an O vacancy near the interface of orthorhombic HfO2(100) on amorphous SiO2, 1.8 Å into the orthorhombic HfO2 from interface 2, at a site bonded to 3 Hf
functional: r2SCAN
remark: one site in one model; shallow levels aren't counted
favoured charge state with the Fermi level at the valence band edge of orthorhombic HfO2: 2 e
most stable charge state for EF at the conduction band minimum of orthorhombic HfO2: -2 e